Computed values

DFT-r2SCAN run on rhombohedral TaCu₃TeS₃ (R3m) (remark: signs depend on the cell's orientation) finished: electrons' part of the Pockels coefficient (r33) = -1.19 pm/V, electrons' part of the Pockels coefficient (r13) = 1.17 pm/V, electrons' part of the Pockels coefficient (r51) = 1.14 pm/V, electrons' part of the Pockels coefficient (r22) = 0.12 pm/V